| crystal | space group | system | theory | H→D isotope shift of the defect's harmonic vibrational frequency [cm-1] | ν(H)/ν(D) (harmonic, H → D at the defect) |
|---|---|---|---|---|---|
| hafnium(IV) oxide (HfO$_{2}$) | Pca2$_{1}$ | F-H pair (F$_{\mathrm{O}}$–H$_{\mathrm{i}}$), charge -2, at a 3-fold site of O, C1 symmetry, local vibrational mode: the 2nd highest of 3 | r2SCAN | -368.4 | 1.386 |
| wurtzite aluminium nitride | P6$_{3}$mc | Hf-H pair (Hf$_{\mathrm{Al}}$–H$_{\mathrm{i}}$), charge -1, C1 symmetry, local vibrational mode: the 2nd highest of 3 | r2SCAN | -417.4 | 1.385 |